Computed values

Task: estimate the r²SCAN+rVV10 result for tetragonal barium tritelluride [P4̄2₁m].
Answer: bulk elastic modulus 29 GPa

Q: What does r²SCAN+rVV10 give for orthorhombic Rb₂Na₄Ni₂O₅ [Pnnm]?
A: The crystal density is 3.77 g/cm3 and the cohesive energy is 3.65 eV per atom.

Q: What does r2SCAN meta-GGA give for Mn3CoB4 [Pm]?
A: The net magnetization is 0.84 μB/atom.

Q: What does r²SCAN+U give for triclinic Y₂CuGe₄O₁₂ [P1̄]?
A: The V/N is 13.2 Å3/atom.

Task: estimate the r2SCAN meta-GGA result for Ni4Sb [I4/m].
Answer: crystal density 9.78 g/cm3, E_hull (compound itself excluded from the hull) 52 meV atom⁻¹, cohesive energy 4.28 eV per atom and DOS(E_F) 0.79 per eV per atom

Q: What does HSE06 hybrid DFT give for BaAl4Se7 [Pc]?
A: The calculated lowest direct bandgap is 3.49 eV, the crystal density is 4.09 g/cm3 and the E_hull (compound itself excluded from the hull) is 26 meV atom⁻¹.

Task: estimate the PBEsol+DMFT at 600 K with a fixed double counting, paramagnetic result for Ti3AlO [Cmcm].
Answer: DMFT-calculated electronic gap of the paramagnet 0.0 eV, DMFT mass enhancement 1.23, DMFT electronic specific heat coefficient per formula unit 9.6 mJ/(mol K²), equal-time local moment from DMFT 1.627 Bohr magnetons and DMFT local moment m_loc on long timescales 0.16 Bohr magnetons

Task: estimate the r2SCAN meta-GGA result for Na2BeB2O5 [C2/c].
Answer: crystal density 2.53 g/cm3, E_hull (compound itself excluded from the hull) -14 meV atom⁻¹ and cohesive energy 5.81 eV per atom

Q: What does r2SCAN meta-GGA give for monoclinic Y₂PtZn [P2₁/m]?
A: The crystal density is 8.04 g/cm3, the E_hull (compound itself excluded from the hull) is -2 meV atom⁻¹, the cohesive energy is 4.73 eV per atom and the DOS(E_F) is 0.74 per eV per atom.

Task: estimate the HSE06 hybrid DFT result for Ag2ZrTeO6 [R-3].
Answer: calculated E_g 3.45 eV

Q: What does the RPA on two polymorphs (on r²SCAN's orbitals) give for diaspore (AlO(OH)) [Pnma]?
A: The E_RPA − E_RPA(other polymorph) is -6 meV atom⁻¹.

Task: estimate the the RPA on formation and cohesion (on r²SCAN's orbitals) result for rhombohedral MgAl₁₀O₁₆ [R3m].
Answer: RPA atomization energy per atom 6.06 eV per atom and RPA formation energy -3.36 eV per atom

Task: estimate the HSE06 hybrid DFT result for monoclinic Sr₃FeO₆ [P2₁/c].
Answer: calculated E_g 0.54 eV

Task: estimate the r2SCAN meta-GGA result for cubic Cs₂NaAlF₆ [Fm3̄m].
Answer: crystal density 4.49 g/cm3 and cohesive energy 4.56 eV per atom

Q: What does r2SCAN meta-GGA give for orthorhombic Gd₃GaO₆ [Cmc2₁]?
A: The modulus of elasticity in shear is 62 GPa and the Young's modulus E is 163 GPa.

Task: estimate the the RPA on the spins' coupling (on r²SCAN+U's orbitals) result for α-manganese(IV) fluoride (remark: too small to rank the orders).
Answer: E_AFM − E_FM (RPA) -5 meV per magnetic atom